First-principles data

## δ-TiN, V_N
PBEsol results
remark: not checked against measurements
change in defect formation energy at -1.5% volumetric strain under hydrostatic deformation: -14 meV
change in defect formation energy at +1.5% volumetric strain under hydrostatic deformation: 5 meV
strain-induced change in formation energy, (001) biaxial strain of -2%: -63 meV
strain-induced change in formation energy, (001) biaxial strain of +2%: -16 meV
ΔEf at -1% strain under uniaxial stress along [100]: -8 meV
ΔEf at +1% strain under uniaxial stress along [100]: 1 meV

## gas-phase reaction Ru(MeCp)(dmpd) + NH3 → Ru(MeCp)(NH2) + Hdmpd, dmpd: 2,4-dimethylpentadienyl
PBE0-D3(BJ) results
remark: not checked against measurements; the saddle lies below the separated products; the barrier from the reactants' complex may be much higher
apparent enthalpy barrier of the single step at 298 K, relative to infinitely separated reactants: 85.2 kJ/mol
ΔS_act at 298 K, 1 bar (one step, reactants at infinite separation): -165 J/(mol K)